First-principles data

| Compound | Space group | Case | Theory | Result |
|---|---|---|---|---|
| IrRh | R$\bar{3}$m | - | r2SCAN meta-GGA | cell volume per atom 14 Å³ per atom |
| LiSrAs | P$\bar{6}$m2 | - | PET-OMat-S (machine-learned potential) | formation energy -0.9 eV per atom |
| ordered CaCuP$_{0.5}$As$_{0.5}$ | P$\bar{6}$m2 | uniaxial strain ∥ [1$\bar{1}$00]: +0.8% | MACE-MPA-0 (machine-learned potential) | ΔE vs. the undeformed cell 0.490 meV atom⁻¹; σ$_{uniaxial}$ (tensile > 0) 1.005 GPa |
| HfPdCuIn | F$\bar{4}$3m | +3% equibiaxial strain in (110) | DFT (PBEsol) | density of states N(E) averaged over approximately E$_{F}$ ± 0.2 eV 0.408 states/eV per atom; mean magnitude of the group velocity on the Fermi surface 4.964 10⁵ m/s; ΔE vs. the undeformed cell 19.42 meV atom⁻¹; mean in-plane stress (negative in compression) 6.037 GPa |
| ScAsSSe$_{3}$ | P1 | - | r2SCAN meta-GGA | lowest ω$_{opt}$(Γ) (< 0 if imaginary) 45.13 cm-1 |
| CaBeZn$_{2}$S$_{4}$ | P3m1 | - | r2SCAN meta-GGA | cell volume per atom 21 Å³ per atom |
| K$_{2}$PtS$_{2}$ | Immm | - | MACE-MPA-0+D3(BJ) (machine-learned potential) | formation energy -1.0 eV per atom |
| ScRhAgAu | Pmmm | - | DFT (PBEsol) | cell volume per atom 16 Å³ per atom |